Calculated properties

Crystal, Case, Theory, Remark, Quadrupole coupling C_Q of ¹⁷O [MHz], Field-gradient asymmetry η
InGaZnO4 quenched into the amorphous state at 270 K ps⁻¹, "O atom (bonded to 2 In and 1 Ga at 1.90 to 2.24 Å), undefected host, quenched structure no. 4", DFT-r2SCAN, such values missed their lab check; a learned potential made the glass, 4.75, 0.57